rev-vdW-DF2 gives ML Bi<sub>2</sub>Se<sub>3</sub> atop polar ML α-In<sub>2</sub>Se<sub>3</sub> ((1×1)/(1×1) heterostructure, polar layer lattice-matched by strain, upon switching its polarization from away from to toward Bi<sub>2</sub>Se<sub>3</sub>) (remark: not checked against measurements; sensitive to the choice of valence shells) an energy difference per unit area (final minus initial) of 1.67 meV Å⁻².

r²SCAN+rVV10 gives a vertical heterostructure of one PtSe<sub>2</sub> monolayer on one polar α-In<sub>2</sub>Se<sub>3</sub>-type Al<sub>2</sub>Se<sub>3</sub> monolayer ((1×1)/(1×1) heterostructure, polar layer lattice-matched by strain, upon switching its polarization from away from to toward PtSe<sub>2</sub>) (remark: not checked against measurements) an energy difference per unit area (final minus initial) of 0.22 meV Å⁻², a change in the vacuum-to-vacuum electrostatic potential difference, Δ(φ<sub>above</sub> − φ<sub>below</sub>) of 3.973 V, a change in the PtSe<sub>2</sub> conduction band edge measured from the polar layer's conduction band edge of -1.983 eV and a change in the average electrostatic potential at the PtSe<sub>2</sub> atoms relative to that at the polar-layer atoms of 1.986 V.